Calculated properties

Compound & System & Functional & Remark & Result \\
\hline
AlMe3 adsorbed on fluorinated monoclinic HfO2(-111), with 18.3 F per nm² & coverage 0.76 per nm², reacted: split into AlCH3 (on F) and C2H6 (unbound), 2 Al-C bonds opened and 1 C-C bond formed & r2SCAN+rVV10 & not checked against measurements; counts from the monomer, though the vapour can be largely dimers; the surface is metastable, as it has a lower form; other products may be lower & adsorption energy with surface reaction, referenced to the gas-phase molecule (exothermic negative) -1.42 eV \\
Mn at the (10-12)[1-210] symmetric tilt grain boundary in hcp Ru & substituting for Ru, 5.84 solute atoms per nm² & DFT (r2SCAN) & the functionals differ on the solute's moment & magnetic moment at the Mn solute site 2.88 Bohr magnetons \\